Q: What does r²SCAN give for monoclinic As3 Ge1 Si2 (C2/m, monoclinic)?
A: The ρ is 4.00 g/cm3, the energy relative to competing phases is -2 meV/atom and the cohesive energy is 3.74 eV atom⁻¹.

Task: estimate the TASK result for orthorhombic Al1 Se6 Y3 (Cmc2_1, orthorhombic).
Answer: computed offset of the lowest direct gap above the band gap from the TASK meta-GGA 0.01 eV

Q: What does r²SCAN give for a (211)-oriented tetragonal Ga2 Zn1 Zr1 surface (P4/mmm, tetragonal)?
A: The vacuum work function is 4.03 eV.

Task: estimate the r2SCAN+U+rVV10 result for the (131) surface of La4PdO8 (Cmmm) (remark: may be polar).
Answer: surface energy per unit area 1.68 J/m²

Q: What does B3LYP give for cubic Ge16 Mg31 Sr1 (I-43m, cubic)?
A: The computed energy band gap is 1.28 eV.

Q: What does r2SCAN+rVV10 give for hexagonal Tc2 Y1 (P6_3/mmc, hexagonal)?
A: The ρ is 8.67 g/cm3, the energy relative to competing phases is -137 meV/atom, the cohesive energy is 6.04 eV atom⁻¹ and the total DOS at the Fermi energy is 1.13 per eV per atom.

Task: estimate the r2SCAN+rVV10 result for a (210)-oriented cubic SrNbO3 surface.
Answer: surface energy per unit area 1.61 J/m²

Task: estimate the r²SCAN result for FeCo4Ga (C2/m).
Answer: heat of formation -0.11 eV atom⁻¹